Q: What does optB88-vdW//rev-vdW-DF2 give for the elementary step MoOF$_4$* → MoOF$_3$* + F* on Si-covered Mo(110) with 10.7 preadsorbed Si atoms per nm² (1.12 nm² surface supercell) (remark: the same calculation in rev-vdW-DF2 missed its lab check on clean surfaces' barriers)?
A: The activation barrier relative to the adsorbed reactant is 0.08 eV and the E$_{TS}$ relative to the gas-phase reactant is -0.89 eV.

Q: What does RPBE//rev-vdW-DF2 give for the reaction Ir(CH2CHCHCH2)(Cp)* → Ir(cyclo[CCHCHCHCH])(CH2CHCHCH2)* + H* on Ir(111) precovered with 5.6 NH per nm² (1.61 nm² surface supercell) (remark: the layer rearranges into a lower form than its reference; the layer has a lower arrangement that the search missed; counts from the reactant's rearranged layer; the top may be too high, as its layer is in a higher form than the reactant's; the search may have missed a lower arrangement of the layer; the reactant is unbound in this method, so this means little)?
A: The activation barrier relative to the adsorbed reactant is 1.21 eV.

Task: estimate the rev-vdW-DF2 result for the reaction CF3C(O)O* → CF2C(O)O* + F* on Rh(100) (remark: this method missed its lab check).
Answer: activation barrier relative to the adsorbed reactant 1.17 eV

Task: estimate the rev-vdW-DF2 result for the reaction Mo(N(CH3)2)4* → Mo(N(CH3)2)3* + N(CH3)2* on Si-terminated tetragonal MoSi2(112) precovered with 19.4 Mo per nm² (1.65 nm² surface supercell) (remark: this method missed its lab check on clean surfaces' barriers).
Answer: activation barrier relative to the adsorbed reactant 0.27 eV and E$_{TS}$ relative to the gas-phase reactant -4.85 eV

Task: estimate the r2SCAN+rVV10//rev-vdW-DF2 result for CH$_3$CH(ads) → CH$_3$(ads) + CH(ads) on Ni$_2$Al$_3$(10$\bar{1}$1) with Al termination (remark: the same calculation in rev-vdW-DF2 missed its lab check).
Answer: activation barrier relative to the adsorbed reactant 1.45 eV

Task: estimate the rev-vdW-DF2 result for the dissociation of adsorbed CoH(PF$_3$)$_4$ into adsorbed CoH(PF$_3$)$_3$ and PF$_3$ on the Co/Si-terminated CoSi(100) surface bearing 2.6 N(CH$_3$)$_2$ per nm² (1.56 nm² surface supercell) (remark: this method missed its lab check on clean surfaces' barriers; it may split as it lands; only an estimate, as no saddle converged).
Answer: activation barrier relative to the adsorbed reactant 0.96 eV

Task: estimate the r2SCAN+rVV10//rev-vdW-DF2 result for the reaction Ru(CH3)Cp(CO)2* → Ru(CH2)Cp(CO)2* + H* on Ru(0001) precovered with 7.5 NH per nm² (1.59 nm² surface supercell) (remark: the same calculation in rev-vdW-DF2 missed its lab check on clean surfaces' barriers; the layer has a lower arrangement that the search missed).
Answer: activation barrier relative to the adsorbed reactant 1.03 eV, E$_{TS}$ relative to the gas-phase reactant -1.74 eV and ΔΔE_TS (covered − clean, each vs. gas phase) 1.34 eV

Task: estimate the optB88-vdW//rev-vdW-DF2 result for SiH$_3$N(CH$_3$)$_2$(ads) → N(CH$_3$)$_2$(ads) + SiH$_3$(ads) on TaSi$_2$(10$\bar{1}$2) (Si termination, I precoverage 6.5 nm⁻²) (1.53 nm² surface supercell) (remark: the same calculation in rev-vdW-DF2 missed its lab check on clean surfaces' barriers; the surface itself rearranges; an adsorbed state may be short-lived; it may split as it lands; the layer rearranges into a higher form than its reference, and a lower one may exist; the search may have missed a lower arrangement of the layer).
Answer: activation barrier relative to the adsorbed reactant 3.20 eV

Task: estimate the optB88-vdW//rev-vdW-DF2 result for the reaction Al(CH3CH(CH2)CH3)3* → Al(CH3CH(CH2)CH3)2* + CH3CH(CH2)CH3* on Al-terminated θ-CuAl2(001) precovered with 2.7 (Cp) per nm² (1.83 nm² surface supercell) (remark: the same calculation in rev-vdW-DF2 missed its lab check on clean surfaces' barriers; the barrier may be too high, as the path starts above the reactants' lowest state; a lower path, on which other bonds change too, may exist).
Answer: activation barrier relative to the adsorbed reactant 1.60 eV and E$_{TS}$ relative to the gas-phase reactant 0.08 eV

Q: What does r2SCAN+rVV10//rev-vdW-DF2 give for the reaction Ru(acac)2(CO)* → Ru(acac)(CO)* + acac* on Al/Ru-terminated RuAl(110) (acac: acetylacetonate) (remark: the same calculation in rev-vdW-DF2 missed its lab check; the slab's lower magnetic state isn't used)?
A: The activation barrier relative to the adsorbed reactant is 0.36 eV.

Q: What does RPBE//rev-vdW-DF2 give for Ni(CO)* → Ni* + CO* on the Al-terminated (100) surface of NiAl (remark: the barrier may be too low, as DFT didn't follow the whole path)?
A: The activation barrier relative to the adsorbed reactant is 1.10 eV.

Q: What does r2SCAN+rVV10//rev-vdW-DF2 give for Si$_3$H$_8$(ads) → SiH$_3$SiH$_2$(ads) + SiH$_3$(ads) on CoSi$_2$(111) (Si termination, Cl precoverage 9.0 nm⁻²) (1.12 nm² surface supercell) (remark: the same calculation in rev-vdW-DF2 missed its lab check on clean surfaces' barriers; the surface itself rearranges; may include a further rebuilding of the surface; only an estimate, as no saddle converged)?
A: The activation barrier relative to the adsorbed reactant is 2.81 eV and the E$_{TS}$ relative to the gas-phase reactant is 2.45 eV.